reaction Ru(Me-amd)2(CO)2* → Ru(Me-amd)2(CO)* + CO* on Ru(10-15) precovered with 11.8 H per nm², 1.69 nm² cell, Me-amd: N,N'-dimethylacetamidinate | harmonic transition-state theory on rev-vdW-DF2 (remark: this method missed its lab check on clean surfaces' barriers; an adsorbed state may be short-lived; DFT didn't follow the whole path; may be too fast, as any rise to the separated fragments isn't counted) | log10 k_fwd (s⁻¹) at 200 °C: 8.3 | log10 k_fwd (s⁻¹) at 300 °C: 9.1 | log10 k_fwd (s⁻¹) at 400 °C: 9.7
SiCl4* dissociating to SiCl3* + Cl* on Co/Si-terminated CoSi(100) at 2.6 acac/nm², 1.56 nm² cell, acac: acetylacetonate | harmonic transition-state theory on rev-vdW-DF2 (remark: this method missed its lab check on clean surfaces' barriers; may be too fast, as any rise to the separated fragments isn't counted) | log10 k_fwd (s⁻¹) at 200 °C: -2.6 | log10 k_fwd (s⁻¹) at 300 °C: 0.1 | log10 k_fwd (s⁻¹) at 400 °C: 2.1 | base-10 logarithm of the reaction probability per incident gas molecule at 300 °C, if not blocked by the layer: -12.2